amorphous HfO2 on amorphous InGaZnO4, O atom (bonded to 3 Hf at 2.10 to 2.19 Å; 2.4 Å from the defect's centre; 2.0 Å into the amorphous HfO2 from the interface) at an O vacancy (charge +2; 3.3 Å into the amorphous HfO2 from the interface) in a stack | r2SCAN ΔSCF on HSE06 geometries (remark: atoms' shifts narrowly missed their lab check; one small model of the interface) | O 1s XPS peak shift toward higher binding energy from the average position inside the amorphous HfO2 before the defect is introduced 0.65 eV